Computed values

We ran DFT-r2SCAN on a vanadium atom occupying a Nb lattice site (4-fold site) in Nb5Si3 (space group Fmmm, no. 69) (1 in 20) and found that its lattice constant a is 9.261 Å, its cell length b is 9.263 Å, its cell length c is 11.89 Å, its average of the 4 shortest interatomic distances from the doping site is 2.515 Å and its change in average atomic volume is -1.018 %.
When Cd substituting for In (site 1 of 2) in CsLaIn2I6 (space group R3) (12.5% Cd) is calculated with DFT-r2SCAN, the lattice constant a is 8.712 Å, the cell length c is 23.18 Å, the average of the 6 shortest interatomic distances from the doping site is 3.329 Å and the change in average atomic volume is -1.623 %.
We ran DFT-r2SCAN on NiHfGe (space group F-43m, no. 216) and found that its lattice constant a is 5.819 Å, its calculated density is 10.45 g/cc, its average nearest-neighbor distance is 2.520 Å and its shortest interatomic distance is 2.520 Å.
We ran DFT-r2SCAN on O substituting for C (next to 6 V) in Nb5V3C3N5 (space group P3m1) (11.1% O) and found that its lattice constant a is 2.916 Å, its cell length c is 22.25 Å, its average of the 6 shortest interatomic distances from the doping site is 2.155 Å and its change in average atomic volume is -0.263 %.
We ran r²SCAN+D3(BJ) on Ta6W6S12SbTe11 (space group P31m) and found that its lattice constant a is 5.781 Å and its cell length c is 26.93 Å.
We ran DFT-r2SCAN on a Cu atom occupying a Zn lattice site (Cu_Zn) in chalcopyrite ZnGeP2 (1 in 10) and found that its lattice constant a is 5.435 Å, its cell length c is 10.70 Å, its average of the 4 shortest interatomic distances from the doping site is 2.268 Å and its change in average atomic volume is -0.744 %.
When Pt3MnSr2Si4 (space group P-4m2, no. 115) is calculated with DFT-PBEsol, the lattice constant a is 4.200 Å and the cell length c is 10.09 Å.
When a Cu atom occupying a Pd lattice site (Cu_Pd) (site 3 of 4) in Pd20Te7 (space group R-3, no. 148) (1 in 20) is calculated with DFT-r2SCAN, the lattice constant a is 11.96 Å, the cell length c is 11.24 Å, the average of the 10 shortest interatomic distances from the doping site is 2.837 Å and the change in average atomic volume is -0.324 %.
We ran r²SCAN+rVV10 on a Ga atom occupying a Ge lattice site (Ga_Ge) in PdGeSe3 (space group C2/m, no. 12) (1 in 6) and found that its lattice constant a is 14.62 Å, its cell length b is 3.646 Å, its cell length c is 9.351 Å, its average of the 4 shortest interatomic distances from the doping site is 2.401 Å and its change in average atomic volume is -1.572 %.
When a Nb atom occupying a Mo lattice site (Nb_Mo) (site 1 of 4) in RuMo3N4 (space group P-6m2, no. 187) (16.7% Nb) is calculated with DFT-r2SCAN, the lattice constant a is 2.881 Å, the cell length c is 22.50 Å and the change in average atomic volume is 1.565 %.
When a Sn atom occupying an In lattice site (Sn_In) (next to 1 As and 3 Sb) in ordered In0.75Al0.25As0.5Sb0.5 (space group R3m, no. 160) (1 in 12) is calculated with DFT-r2SCAN, the lattice constant a is 4.416 Å, the cell length c is 43.45 Å, the average of the 4 shortest interatomic distances from the doping site is 2.770 Å and the change in average atomic volume is 0.843 %.
When CuGa5O8 (space group F-43m) is calculated with DFT-r2SCAN, the lattice constant a is 8.328 Å.
We ran DFT-r2SCAN on Ga4Al2N5P (space group R3) and found that its lattice constant a is 5.666 Å and its cell length c is 15.96 Å.
When Ti substituting for Hf (15-fold site) in Hf5AlSn2 (space group C2/c) (1 in 20) is calculated with DFT-r2SCAN, the lattice constant a is 12.29 Å, the cell length b is 11.03 Å, the cell length c is 5.506 Å, the average of the 15 shortest interatomic distances from the doping site is 3.244 Å and the change in average atomic volume is -0.626 %.
We ran DFT-r2SCAN on Hf substituting for Zr (site 1 of 2) in Zr3MoRu2Si3 (space group Cm) (1 in 9) and found that its lattice constant a is 6.958 Å, its cell length b is 11.86 Å, its cell length c is 3.500 Å, its average of the 11 shortest interatomic distances from the doping site is 2.868 Å and its change in average atomic volume is -0.285 %.
We ran DFT-r2SCAN on a Ni atom occupying a Co lattice site (Ni_Co) in B2 AlCo (1 in 16) and found that its lattice constant a is 2.826 Å, its average of the 8 shortest interatomic distances from the doping site is 2.460 Å and its change in average atomic volume is 0.312 %.